DFT results

r2SCAN+rVV10 gives the etch step (*Si)GeBr3 + HF(g) + H2O(g) → *SiH + GeBr3F(g) + H2O(g) (HF breaking the last Ge-Si back bond, with H2O as the proton's relay) on Si(111), with one H on each top Si atom (1.15 nm² cell) (remark: its k-points omit Γ, so the gap may be too wide) a lowest unoccupied level of the slab (after the step, with any gaseous product gone, relative to vacuum) of -3.62 eV.